Computed values

[DFT-r2SCAN] orthorhombic Co2 Lu3 Si3 (space group No. 63): formation energy = -0.8 eV atom⁻¹
[DFT-r2SCAN] tetragonal As2 Be1 Si3 (space group No. 115): volume = 19 A^3/atom
[DFT-r2SCAN] monoclinic Mg6 O36 Tc1 V11 (space group No. 8) (remark: the magnetic order is undecided): maximum atomic magnetic moment μ_max = 0.85 μ_B, spontaneous magnetization = 0.04 T, energy gain of the FM state over the most stable alternative spin configuration = 0.0 meV per magnetic atom
[r2SCAN+U, at the excited state's structure] perovskite LaLuO₃: energy depth of the 5d state of trivalent cerium below the conduction-band edge = 0.80 eV
[DFT-r2SCAN] monoclinic Au2 Hf1 Mg1 O4 (space group No. 15): calculated density = 10.14 g cm⁻³, E_hull (compound itself excluded from the hull) = 64 meV atom⁻¹, cohesive energy per atom = 5.43 eV atom⁻¹
[r2SCAN+U+rVV10] orthorhombic Cu1 N2 O6 (010) (space group No. 43): IP = 7.8 eV
[optB86b-vdW] Ba2PtI2 (space group R-3m): formation energy = -1.3 eV atom⁻¹
[DFT-r2SCAN] Hf4ReMnIr2 (space group R-3m), (11-20) surface, no spin: surface energy per unit area = 2.6 J/m²
[DFT-r2SCAN] ferroelectric perovskite CdTiO₃ (space group No. 33): bulk elastic modulus = 169 GPa; vs experimental value: CdTiO3 (perovskite, Pnma): bulk modulus 212 GPa (isotropic aggregate)
[DFT-r2SCAN] orthorhombic Se1 Si3 Zr2 (space group No. 63): calculated E_g = 0.0 eV
[DFT-r2SCAN] Ti2TaAuC2 (space group P63/mmc): bulk elastic modulus = 207 GPa
[r2SCAN+rVV10] monoclinic Bi3 C8 Cs1 (space group No. 11): bulk elastic modulus = 54 GPa